DFT results

- h-BN-like BeO with 8.33% Zn substitution on the cation sublattice, layers constrained to be planar, stress-free, Be₄₄Zn₄O₄₈ SQS supercell, one configuration: r²SCAN+rVV10 mean Bader charge of Be 1.76 e, mean Bader charge of Zn 1.31 e, mean Bader charge of O -1.72 e